Computed values

Task: estimate the r2SCAN+rVV10 result for YVSe<sub>4</sub> (P-1, no. 2).
Answer: rms displacement along one axis at 298 K (Y) 0.127 Å, rms displacement along one axis at 298 K (V) 0.118 Å and rms displacement along one axis at 298 K (Se) 0.137 Å

Task: estimate the r²SCAN result for tetragonal chalcocite (Cu<sub>2</sub>S).
Answer: vibrational free energy (50 K) 31 meV/atom, vibrational free energy (100 K) 26 meV/atom, vibrational free energy (200 K) 6 meV/atom, vibrational free energy (298 K) -25 meV/atom, vibrational free energy (600 K) -163 meV/atom and vibrational free energy (1000 K) -405 meV/atom

Task: estimate the r2SCAN+rVV10 result for ZnRh<sub>2</sub>Te<sub>4</sub> (Fd-3m, no. 227) (remark: without LO-TO splitting).
Answer: highest zone-center phonon 233 cm-1

Task: estimate the r²SCAN result for Li<sub>3</sub>AuS<sub>2</sub> (Ibam, no. 72).
Answer: vibrational free energy (50 K) 43 meV/atom, vibrational free energy (100 K) 40 meV/atom, vibrational free energy (200 K) 26 meV/atom, vibrational free energy (298 K) 2 meV/atom, vibrational free energy (600 K) -113 meV/atom and vibrational free energy (1000 K) -323 meV/atom

Q: What does r²SCAN give for ordered Mg<sub>0.5</sub>Zn<sub>0.5</sub>S (Cm, no. 8) (at a temperature of 300 K)?
A: The median free path (heat carriers) is 130 nm, the median speed (heat carriers) is 3.0 km/s and the median lifetime (heat carriers) is 42 ps.

Task: estimate the r²SCAN result for CuZnV<sub>2</sub>O<sub>7</sub> (C2, no. 5).
Answer: highest phonon frequency 999 cm-1, highest longitudinal phonon frequency at gamma 999 cm-1, mean phonon frequency 384 cm-1, Debye temperature of the mean phonon frequency 736 K, widest phonon gap 85 cm-1 and zero point energy 71.4 meV/atom

Q: What does r²SCAN give for Y<sub>2</sub>ZrS<sub>5</sub> (Pnma, no. 62)?
A: The static dielectric constant is 18.3.

Q: What does r2SCAN+U and HSE06 give for Bi<sub>2</sub>NiPtO<sub>6</sub> (R3, no. 146)?
A: The largest longitudinal e is 2.63 C/m², the largest longitudinal d is 18.9 pC/N, the largest shear d is 33.4 pC/N, the size of hydrostatic d is 18.3 pC/N, the largest longitudinal g is 77.7 mV m/N and the largest thickness coupling k2 is 19.3 %.

Task: estimate the r²SCAN result for Zn<sub>2</sub>GaTaN<sub>4</sub> (Pmn2<sub>1</sub>, no. 31).
Answer: highest phonon frequency 832 cm-1, highest longitudinal phonon frequency at gamma 825 cm-1, mean phonon frequency 376 cm-1, Debye temperature of the mean phonon frequency 720 K, widest phonon gap 143 cm-1 and zero point energy 69.8 meV/atom

Q: What does r2SCAN and r2SCAN+rVV10 give for ordered CdTe<sub>0.75</sub>Se<sub>0.25</sub> (P-43m, no. 215)?
A: The static dielectric constant is 10.5.

Q: What does r²SCAN give for ordered MgSn<sub>0.5</sub>Si<sub>0.5</sub>P<sub>2</sub> (I-4, no. 82) (at a temperature of 600 K)?
A: The lattice thermal conductivity (a) is 7.7 W/(m K), the lattice thermal conductivity (b) is 7.7 W/(m K) and the lattice thermal conductivity (c) is 7.5 W/(m K).

Q: What does PBEsol + SOC give for Ba2PtIrN2 (Pmmm)?
A: The resistivity at 300 K is 5.9 μΩ cm.

Q: What does HSE06 + SOC give for hole carriers in Ge<sub>2</sub>OF<sub>5</sub> (C2/m, no. 12)?
A: The highest power factor over relaxation time (300 K) is 20 ×10¹⁰ W/(m K² s), the highest power factor over relaxation time (600 K) is 28 ×10¹⁰ W/(m K² s) and the highest power factor over relaxation time (900 K) is 31 ×10¹⁰ W/(m K² s).

Task: estimate the r²SCAN result for W3Ni3C (Fd-3m).
Answer: mean on site force constant (W) 220 N/m, mean on site force constant (Ni) 208 N/m and mean on site force constant (C) 241 N/m

Task: estimate the r2SCAN+rVV10 result for K6MnSe4 (P63mc).
Answer: switching barrier upper bound 60.5 meV/atom, polar well depth upper bound 60.5 meV/atom and non-polar reference's energy above the crystal 60.5 meV/atom

Q: What does r²SCAN give for Bi<sub>3</sub>Mg<sub>2</sub>Sb<sub>3</sub>O<sub>14</sub> (R-3m, no. 166)?
A: The formation energy is -1.78 eV/atom.